First-principles data

Formula & Symmetry & System & Method & Remark & Result \\
\hline
hydroxylated β-Ga2O3(010), with 5.8 terminal OH and 5.8 bridging OH per nm² & - & surface Ga atom (bonded to 4 O, and to O of the adsorbate; 1.9 Å below the adsorbate-free surface's top heavy atom) beside the adsorbed product of the step OH* + H2O2 → OOH* + H2O, coverage 0.73 per nm² & r2SCAN on r2SCAN+rVV10 geometries & the product may have lower forms & Bader charge of Ga (ground state) 1.94 e; Bader charge of Ga (with the core hole, counting its charge) 2.32 e \\
2H-AlN & - & O_N-O_N pair, charge +1, spin 1/2, about Cs symmetry, nucleus: Al with 4 N at 1.88 to 1.90 Å, 3.12 Å from the atom with the most spin & PBEsol on HSE06 geometries & this charge is never the stable one & quadrupole coupling eQVzz/h of ²⁷Al 1.47 MHz; net spin on the atom (in its Voronoi cell) 0.011 electrons \\
otherwise clean InN(112̄0) surface & - & reaction Cl* + H* → HCl(g) (recombinative desorption) at two bonded surface atoms (In-Cl and N-H), 1.40 nm² slab cell & r2SCAN+rVV10 & not checked against measurements & reaction energy (to the separated products) 2.70 eV \\
bixbyite In₂O₃ & #206 & Zn_In-V_In pair, 6-fold O-coordinated In site (mean distance 2.18 Å) and 6-fold O-coordinated In site (mean distance 2.19 Å), total magnetic moment 0 μB for q = -2 and 1 μB for q = -3, metastable configuration for q = -2 & HISS & one charge is never the lowest (negative U); a lower electronic state was found; the pair isn't bound at some charges; one vibration describes it poorly; such values missed their lab check & Huang Rhys factor (charge -2, from the geometry of charge -3) 53; effective phonon energy (charge -2, along the -2/-3 configuration coordinate) 64 meV; effective phonon energy (charge -3, along the -2/-3 configuration coordinate) 34 meV \\
N diffusion along the (101̄2)[12̄10] symmetric tilt grain boundary in hcp Ru & - & - & DFT-PBEsol & the same calculation in r2SCAN missed its lab check & energy of the substitutional N above the most stable state of N there 1.35 eV; energy of the interstitial N above the most stable state of N there 0.00 eV \\
4H-SiC slab with SiO₂-covered polar surfaces & - & O vacancy with added F (charge -1; 0.8 Å into the amorphous SiO2 from the interface at the Si face (0001) of 4H-SiC; nearest its centre are F at 1.0 Å, Si at 1.6 Å and Si at 1.9 Å) in a stack & PBEsol on HSE06 geometries & atoms' shifts narrowly missed their lab check; one small model of the interface; the passivant doesn't stay bonded at the defect & initial-state O 1s binding-energy shift caused by the defect (one atom 2.8 Å from the defect's centre) -0.62 eV; initial-state Si 2p binding-energy shift caused by the defect (one atom 2.9 Å from the defect's centre) -0.44 eV; initial-state O 1s binding-energy shift caused by the defect (one atom 3.0 Å from the defect's centre) -0.53 eV; initial-state O 1s binding-energy shift caused by the defect (one atom 3.1 Å from the defect's centre) -1.14 eV; initial-state O 1s binding-energy shift caused by the defect (one atom 3.2 Å from the defect's centre) -0.40 eV; initial-state O 1s binding-energy shift caused by the defect (one atom 3.3 Å from the defect's centre) -0.41 eV \\
fluorinated m-HfO₂(1̄11), F areal density 18.3 × 10¹⁴ cm⁻² & - & reaction Hf* + 4 F* + 2 Zn(C2H5)2(g) → Hf vacancy + HfF2(C2H5)2(g) + 2 ZnF(C2H5)(g) at a top Hf atom (originally bonded to 6 F; already out on the surface, 6.3 Å from its lattice site), rebuilt surface structure, A_cell = 1.31 nm² & RPBE//r2SCAN+rVV10 & r2SCAN+rVV10 missed its lab check on which materials etch; the surface has many rebuilt forms, and lower ones may exist; the surface is metastable, as it has a lower form & overall reaction energy per atom removed 3.17 eV \\
fluorinated anatase TiO₂(101) (F_term = 5.2 nm⁻², F_br = 5.2 nm⁻²) after exchanging 5.2 O nm⁻² for 2 F each & - & lateral cell area of 1.16 nm² & r2SCAN+rVV10 & a rebuilt layer, which a real surface needn't reach & mean Bader charge before the modification (surface Ti bonded to 1 F of the added atoms) 2.37 e; mean Bader charge after the modification (surface Ti bonded to 1 F of the added atoms) 2.38 e; mean length of the intact back bonds to O before the modification (surface Ti bonded to 1 F of the added atoms) 1.941 Å; mean length of the intact back bonds to O after the modification (surface Ti bonded to 1 F of the added atoms) 1.938 Å \\
CuAl₂ & #140 & random substitution of aluminum by silicon, concentration 4% on the aluminum sublattice, 2.9 per 100 sites overall & LDA on PBEsol geometries & - & density of states at the Fermi level 0.32 states/(eV atom) \\
Ti₅Si₃ & #193 & Clᵢ diffusion, along the slowest direction, in the (001) plane & r2SCAN+rVV10 + harmonic transition-state theory on rescaled r2SCAN geometries and vibrations & not checked against measurements; one saddle of the network is mostly a move of host atoms, with an assumed prefactor & log10 of the diffusivity in m²/s (100 °C) -95.7; log10 of the diffusivity in m²/s (400 °C) -55.3; log10 of the diffusivity in m²/s (800 °C) -36.5; activation energy of diffusion (Arrhenius slope at 400 °C) 6.72 eV; log10 of the diffusion prefactor D0 in m²/s (400 °C) -5.0 \\
amorphous In-Ga-Zn oxide (In:Ga:Zn = 1:3:6) & - & O atom (bonded to 2 In and 2 Zn; 2.68 Å from the defect) at an O vacancy holding one H (charge -1; as H on metal; the missing O was bonded to 3 In and 1 Zn; nearest metals In at 2.1 Å, Zn at 2.3 Å, In at 2.4 Å, In at 2.4 Å and In at 3.1 Å) & LAK on r2SCAN geometries & such values missed their lab check; a learned potential made the glass; it may ionize in a larger cell; metals trap two of the electrons, and in HSE06 such forms are almost never as stable as charge +1 & quadrupole coupling C_Q of ¹⁷O -1.77 MHz \\
IrO(EtCp) adsorbed on Ir(100) & - & - & rev-vdW-DF2 & an adsorbate's ring lies on the surface, and has nearly left its metal & shortest bond from adsorbate Ir to surface Ir 2.51 Å; shortest bond from adsorbate C to surface Ir 2.12 Å; longest C-C bond length within the adsorbate 1.52 Å; Ir-C bond length within the adsorbate 2.11 Å; Ir-O bond length within the adsorbate 1.74 Å \\
ZnTe & F-43m & antiphase boundary on (112), after sliding sideways from the ideal structure, mean of two inequivalent boundaries & DFT-r2SCAN & - & expansion normal to the fault 0.266 Å \\
BAs & #216 & uniaxial strain εzz, z ⊥ (100), εxx = εyy = εxy = 0 & DFT-r2SCAN & - & true tensile stress (at 1.2% tensile strain) 3.39 GPa; true tensile stress (at 3% tensile strain) 8.31 GPa; true tensile stress (at 6% tensile strain) 16.0 GPa; true tensile stress (at 9% tensile strain) 23.0 GPa; true tensile stress (at 12% tensile strain) 29.3 GPa; true tensile stress (at 15% tensile strain) 35.0 GPa \\
HfF₄(1̄11) surface & - & reaction HfH3* + F* + SiH4(g) → HfH4* + SiH3F(g) at a top Hf atom (originally bonded to 6 F), lateral cell area of 1.78 nm² & ωB97M-V//r2SCAN+rVV10 & not checked against measurements & reaction energy of the ligand's uptake 1.07 eV \\
Mg interstitial in a-Zn₂SiO₄ & - & q = 0, ensemble mean over amorphous models, lowest-energy site in each & DFT-r2SCAN & not checked against measurements; a learned potential made the glass; charge or spin leaves the guest in some cells & solution energy (against bulk Mg) -2.30 eV; solution energy (against a free Mg atom) -4.01 eV \\
gaseous B(SH)2 & - & name: bis(sulfanyl)boron & G0W0@ωB97X-D3(BJ)//ωB97X-D3(BJ) & not checked against measurements & binding energy of occupied level 1 (counted from the highest, with levels of like energy grouped) 8.3 eV; binding energy of occupied level 2 (counted from the highest, with levels of like energy grouped) 10.1 eV; binding energy of occupied level 3 (counted from the highest, with levels of like energy grouped) 11.6 eV; binding energy of occupied level 4 (counted from the highest, with levels of like energy grouped) 12.5 eV; binding energy of occupied level 5 (counted from the highest, with levels of like energy grouped) 12.8 eV; binding energy of occupied level 6 (counted from the highest, with levels of like energy grouped) 13.3 eV \\
near-interfacial arsenic vacancy in the HfO₂/GaAs(110) system & - & 7.1 Å into the GaAs from interface 1, the upper (110) face of GaAs against HfO₂, site bonded to 4 Ga & DFT-HSE06 & one site in one model & net spin moment (charge state +3) 0.00 μB; shortest distance across the vacancy, Ga-Ga (charge state +3) 4.80 Å \\
gaseous SOCl & - & name: chlorooxosulfur & G0W0@ωB97X-D3(BJ)//ωB97X-D3(BJ) & not checked against measurements & binding energy of occupied level 1 (counted from the highest, with levels of like energy grouped) 9.9 eV; binding energy of occupied level 2 (counted from the highest, with levels of like energy grouped) 11.9 eV; binding energy of occupied level 3 (counted from the highest, with levels of like energy grouped) 12.3 eV; binding energy of occupied level 4 (counted from the highest, with levels of like energy grouped) 12.4 eV; binding energy of occupied level 5 (counted from the highest, with levels of like energy grouped) 12.6 eV; binding energy of occupied level 6 (counted from the highest, with levels of like energy grouped) 13.1 eV \\
gaseous GeH(GeH3) & - & name: (germyl)hydridogermanium & binary-encounter-Bethe (BEB) theory on G0W0 levels//ωB97X-D3(BJ) & this method missed its lab check & peak total electron-impact ionization cross section 9.99 Å² \\
cubic BN (F-43m) with a 6.25% Si fraction on the B sublattice (5.3×10²¹ cm⁻³) & - & periodically repeated neutral dopants, lattice constants fixed at the undoped r2SCAN values, no SOC & DFT-r2SCAN & not checked against measurements & number of free electrons per dopant 1 \\
V2AlC & P63/mmc & Mn on Al's site & optB86b-vdW on r2SCAN geometries & - & magnetic moment of Mn 2.92 μB \\
bare wurtzite ZnO(10-10) & - & ordered monolayer of the sulfonic acid C6H6O3S (R-SO3H → RSO3* + H*, R = phenyl, H* on a surface anion), 2.98 molecules per nm², 1 per cell & rev-vdW-DF2 & not checked against measurements & reaction energy per molecule (from the uncoated surface and the gas, negative if favourable) -2.90 eV; reaction energy per area (from the uncoated surface and the gas, negative if favourable) -8.7 eV/nm² \\
wurtzite GaN & P63mc & Nb on Ga's site, charge +1, 1 unpaired electron & DFT-PBEsol & from a small supercell, whose images affect the defect strongly & distance from Nb to N (the nearest N) 1.97 Å; distance from Nb to N (the 2nd to 3rd nearest N) 2.00 Å; distance from Nb to N (the 4th nearest N) 2.04 Å \\
surface reaction MoO₂Br₂_ad → MoOBr₂_ad + O_ad on Si-terminated Mo₃Si(110) in the presence of 14.8 coadsorbed H per nm² & - & simulation cell of 1.35 nm² in the surface plane & harmonic transition-state theory on rev-vdW-DF2 & this method missed its lab check on clean surfaces' barriers; the barrier may be too high, as the path starts above the reactants' lowest state; the layer rearranges into a higher form than its reference, and a lower one may exist; may be too fast, as any rise to the separated fragments isn't counted & log10 of the reaction probability per collision from the gas (300 °C, if the layer doesn't block it) 0.0 \\
monoclinic HfO2 & P21/c & Ir on Hf's site, charge -2, spin 1/2, about C1 symmetry, nucleus: Hf with 7 O at 2.05 to 2.27 Å and 1 Ir at 2.85 Å, 2.85 Å from the atom with the most spin & r2SCAN on HSE06 geometries & this charge is never the stable one & net spin on the atom (in its Voronoi cell) -0.004 electrons \\
ordered In₀.₂₅Al₀.₇₅P & #215 & Li_In center, ordered compound, μi set to the pure elements & rev-vdW-DF2 with HSE06 band edges & not checked against measurements & formation energy with Fermi level in mid gap 0.82 eV; most stable charge with Fermi level in mid gap -2 e \\
Cu & #225 & substitutional Zn-F pair (both on Cu sites), supercell size 108 sites, actual separation 4.33 Å, lattice-site separation 4.37 Å, 1 shared neighboring host atom & PBEsol on rescaled r2SCAN geometries & the same calculation in r2SCAN missed its lab check on indium's pairs in Cu and Ag & binding energy (positive if they attract) -0.006 eV \\
Ru₂Al₃ & #139 & freestanding 1.21-nm-diameter nanowire oriented along the [110] direction, 37 atoms/cell, cell formula Al₂₂Ru₁₅, 300 K, I ∥ wire axis & PBEsol on rescaled r2SCAN geometries & not checked against measurements; functionals differ widely on its moments & ballistic conductance 5.23 G₀; ballistic conductance per cross-sectional area 0.353 ×10¹⁵ S/m²; ratio to the bulk's ballistic conductance per area 0.682; ratio to the bulk's conductivity (at the same constant relaxation time) 0.292; share of the ballistic conductance in the majority spin channel 51 % \\
zinc- and tin-codoped wurtzite GaN, with 12.5% and 12.5% of cation sites occupied, respectively & - & zero external stress, single Ga₃₆Zn₆Sn₆N₄₈ SQS cell, lowest-lying free (unconstrained) switching path found, 48-f.u. cell & DFT-PBEsol & not checked against measurements & switching barrier 100.7 meV per formula unit \\
MoC & #187 & Si diffusion by exchange with a vacancy, Mo sublattice, paired with V_Mo, rich limits at the elemental references or the onset of spontaneous vacancy formation, other compounds not considered & RPBE on r2SCAN geometries & the same calculation in r2SCAN missed its lab check; diffusion in real samples may be far faster & activation energy of diffusion with equilibrium vacancies (Mo-rich) 7.55 eV; activation energy of diffusion with equilibrium vacancies (C-rich) 7.18 eV \\
F⁻-mediated scission, with NH₄⁺ present, of the Ge-Ge σ bond in Ge(OH)₃-GeH₃ in water (cluster model of germanium) & - & with 3 extra water molecules treated explicitly, 1 mol L⁻¹ preassembled etchant, via an associative pathway & r2SCAN-D4/SMD//B3LYP-D4 & this method missed its lab check; ωB97M-V's barriers for Ge and SiGe are far above those from measured etch rates & Gibbs energy barrier at 25 °C (largest rise from the reactants or any minimum reached first) 121.1 kJ/mol; log10 of the Eyring rate per bond in s⁻¹ (25 °C, 1 mol/L of preassociated etchant) -8.4 \\